First-principles data

According to PW91, V2TaTiO8 (P2/m) has a density of states N(E) averaged over approximately EF ± 0.4 eV of 0.475 states/eV per atom, an electron spin polarization in an energy window around EF of 93.65 % and a largest local magnetic moment (spin contribution) of 1.310 μ_B.

At the GGA-PBEsol level, the (110) surface of W (Im-3m) (11.2 Å film) shows an E_vac − EF of 4.9 eV. When it is measured, the work function is 5.26 eV (single crystal, (110) face).

At the GGA-PBEsol level, the NiB(001) surface (Cmcm) (slab thickness = 5.9 Å) shows an E_vac − EF of 5.3 eV.

According to GGA-PBE, the Co3Ag(111) surface (Pm-3m) (slab thickness = 8.5 Å) has a ⟨dNN⟩ of 2.471 Å, a slab thickness between the outermost nuclei of 7.007 Å and a separation of the closest pair of atoms of 2.415 Å.

At the r²SCAN level, Nb2VTaO10 (P1) (remark: doubtful: it includes the strain energy of another functional's geometry) shows a ΔE_mix vs. Cm TaNbO5 and Cm VNbO5 of 16.52 meV/atom.

At the GGA-PBEsol level, F substituting for S in Mg2SO (P4/mmm) (under +0.5% of biaxial strain in the (001) plane, 1 in 8) (remark: doubtful) shows an energy of substitution of -1.0 eV.

According to GGA-PBE, In6SbAs2P3 (P31m) has an isotropic aggregate VP of 4.095 km/s, a transverse acoustic velocity vT in polycrystalline form of 2.248 km/s and a Debye temperature (elastic) of 242.8 K.

At the MACE-MPA-0 (machine-learned potential) level, Ni3Zn2Al (P4/mmm) shows a wavenumber of the lowest-lying optical phonon at the Brillouin zone centre (negative if imaginary) of 114.4 1/cm.

At the GGA-PBE level, ordered In0.5Al0.5As0.25P0.25Sb0.5 (Pm) shows a cell volume per atom of 29 Å³/atom.

According to GGA-PBEsol, the neutral B self-interstitial in PtRh5B6 (R32) (24-atom cell, chemical potentials of the pure elements) (remark: doubtful) has a defect formation enthalpy ΔHf of 2.8 eV.

At the HSE level, TiSi3C4 (P3m1) shows a computed energy gap of 1.9 eV.

According to vdW-DF-C09, the Si5C3(010) surface (Cm) (slab thickness = 6.4 Å) has an ionization potential (IP) of 4.7 eV.

According to GGA-PBE, the (100) surface of NbMoSi4 (Cmmm) (6.9 Å film) has a density of states N(E) averaged over approximately EF ± 0.2 eV of 0.794 states/eV per atom.

According to PBE+D3(BJ), a two-dimensional structure of ordered Bi2Se0.5S2.5 (Pm) (3L) (remark: doubtful) has an ionization potential (IP) of 5.5 eV.

At the GGA-PBEsol level, WSiC2 (P63mc) shows a density of states N(E) averaged over approximately EF ± 0.2 eV of 0.457 states/eV per atom.

At the PBE+D3(BJ) level, a neutral Zn vacancy (next to 4 Te) in Hg3Zn2SeTe4 (Cm) (30-atom cell) shows a computed energy gap between occupied and unoccupied states of 0.000 eV.

At the GGA-PBE level, MnSe (R-3m) shows a largest local magnetic moment (spin contribution) of 4.320 μ_B.

At the optB88-vdW level, a neutral Se-on-Te antisite (site 1 of 2) in Hf2S2TeSe (P3m1) (36-atom cell) (remark: doubtful) shows a density of states N(E) averaged over approximately EF ± 0.4 eV of 0.122 states/eV per atom.

At the GGA-PBE level, ordered NaTa0.5Nb0.5O3 (Fm-3m) (remark: doubtful) shows an effective mass of electrons of 0.41 m0.

At the r²SCAN level, ordered Mg0.5Cd0.5In2S4 (F-43m) shows a cell volume per atom of 23 Å³/atom.

At the GGA-PBE level, C54 TiSi2 (Fddd) shows an enthalpy of formation of -0.6 eV atom⁻¹. When TiSi2 (Fddd) is measured, the formation enthalpy is -42.9 kcal/mol (orthorhombic).

According to GGA-PBEsol, a neutral Cl vacancy (site 2 of 2) in CsRbNi2Cl6 (P-6m2) (30-atom cell) has a computed width of the largest electronic gap close to EF of 0.232 eV and a computed energy gap between occupied and unoccupied states of 0.227 eV.

According to GGA-PBE, the W2TaN3(10-10) surface (P-62m) (slab thickness = 17.3 Å) has a density of states N(E) averaged over approximately EF ± 0.2 eV of 0.481 states/eV per atom.

According to GGA-PBE, HfTeO5 (Pnma) has an effective mass of electrons of 0.59 m0.